Computed values

At the r2SCAN level, Ba3Rh2MoO9 (space group P63/mmc) (at 600 K) shows a grain-interior phonon thermal conductivity parallel to a at 100 nm grain size of 2.0 W/m·K, an intragranular κ_lat along the b axis (grain size 100 nm) of 2.0 W/m·K and an intragrain lattice thermal conductivity along c for a grain size of 100 nm of 2.3 W/m·K.

According to r2SCAN+rVV10, KSbSeS (space group P-1) (at 300 K) has a grain-interior phonon thermal conductivity parallel to a at 100 nm grain size of 1.1 W/m·K, an intragranular κ_lat along the b axis (grain size 100 nm) of 1.1 W/m·K and an intragrain lattice thermal conductivity along c for a grain size of 100 nm of 1.4 W/m·K.

At the r2SCAN+rVV10 level, WMoSe3S (space group P-6m2) (at 300 K) shows a grain-interior phonon thermal conductivity parallel to a at 100 nm grain size of 26 W/m·K, an intragranular κ_lat along the b axis (grain size 100 nm) of 26 W/m·K and an intragrain lattice thermal conductivity along c for a grain size of 100 nm of 0.43 W/m·K.

At the r2SCAN+rVV10 level, Y₂Te₃ (space group Fddd, No. 70) (temperature: 600 K) shows a grain-interior phonon thermal conductivity parallel to a at 100 nm grain size of 0.97 W/m·K, an intragranular κ_lat along the b axis (grain size 100 nm) of 1.1 W/m·K and an intragrain lattice thermal conductivity along c for a grain size of 100 nm of 1.0 W/m·K.